* α-quartz SiO2 (P3221), C on Si's site next to Ge on Si's site, charge -1, spin 1/2, about C1 symmetry, nucleus: O with 1 C at 1.32 Å and 1 Ge at 2.00 Å, 2.0 Å from the atom with the most spin: DD-PBE0 on HSE06 geometries (remark: this charge is never the stable one) ¹⁷O isotropic hyperfine coupling constant -151 MHz, axial component of the ¹⁷O hyperfine tensor, (A∥ − A_iso)/2 -32.5 MHz, oxygen-17 quadrupole coupling constant (QCC) -9.46 MHz, net unpaired spin inside the atomic Voronoi polyhedron 0.185 electrons